First-principles data

- Al5P3Sb2 (R3m): PET-MAD-S 1.6 (machine-learned potential) second-order elastic constant C$_{44}$ 34.20 GPa, Poisson's ratio (Hill) 0.264, calculated Vickers hardness (empirical relation) 5.601 GPa, longitudinal acoustic velocity (polycrystalline average) 5.939 km/s, transverse elastic wave velocity in the polycrystal 3.362 km/s, θ$_{D}$^el 386.7 K
- Sc2GeS (R-3m): PET-MAD-S 1.6 (machine-learned potential) second-order elastic constant C$_{44}$ 68.79 GPa, Poisson's ratio (Hill) 0.247, longitudinal acoustic velocity (polycrystalline average) 5.925 km/s, transverse elastic wave velocity in the polycrystal 3.435 km/s, θ$_{D}$^el 421.7 K
- MoHf$_{4}$ (R$\bar{3}$m): MACE-MPA-0 (machine-learned potential) second-order elastic constant C$_{44}$ 40.88 GPa, Poisson's ratio (Hill) 0.334, longitudinal acoustic velocity (polycrystalline average) 3.904 km/s, transverse elastic wave velocity in the polycrystal 1.948 km/s, θ$_{D}$^el 236.3 K
- Zn4AuCu (P4/mmm): PET-MAD-S 1.6 (machine-learned potential) second-order elastic constant C$_{44}$ 66.78 GPa, Poisson's ratio (Hill) 0.375
- Pt$_{3}$S$_{4}$Se$_{2}$ (P3m1): rVV10 second-order elastic constant C$_{44}$ 26.97 GPa, Poisson's ratio (Hill) 0.237
- YInSe3 (R3c): SevenNet-0 (machine-learned potential) second-order elastic constant C$_{44}$ 12.14 GPa, Poisson's ratio (Hill) 0.388, longitudinal acoustic velocity (polycrystalline average) 3.691 km/s, transverse elastic wave velocity in the polycrystal 1.578 km/s, θ$_{D}$^el 174.3 K
- Cu$_{5}$Pt$_{3}$ (R$\bar{3}$m): EAM (force field) second-order elastic constant C$_{44}$ 41.13 GPa, Poisson's ratio (Hill) 0.373, longitudinal acoustic velocity (polycrystalline average) 3.907 km/s, transverse elastic wave velocity in the polycrystal 1.757 km/s, θ$_{D}$^el 255.9 K
- VAu (P4/nmm): r2SCAN (remark: doubtful) second-order elastic constant C$_{44}$ 92.99 GPa, Poisson's ratio (Hill) 0.338